First-principles data

formula  theory  distance to the nearest Al atom (at the easiest hop's saddle) [Å]  height above the clean surface's outermost atom (at the easiest hop's saddle) [Å]  magnitude of its Hirshfeld spin moment (at the easiest hop's saddle) [μB]
single silicon atom on the (111) face of aluminum  r2SCAN+rVV10  2.41  1.65  0.00